At the r²SCAN level, Ag3CdO4 in P-43n shows an energy of formation of -0.41 eV/atom.
According to r²SCAN, an interstitial hydrogen atom in Ni7Ir3 in C2/m has a binding energy of one added H atom of -0.26 eV, a volume that one added H atom takes up of 2.4 Å³, a change of the cell's net moment with one H atom added of -0.46 μB and a net moment lost on adding one H atom of 0.46 μB.
According to r²SCAN, a (010)-oriented surface of Pd5B in P21/c (remark: on (010), C next to Pd, O to B and Pd) has an energy of CO2's fragments side by side in r2SCAN of -0.65 eV.
According to r²SCAN, a neutral oxygen vacancy in Cs2BeAlTiO4(AsO4) in P21 (O-rich) has a defect formation energy of 2.66 eV.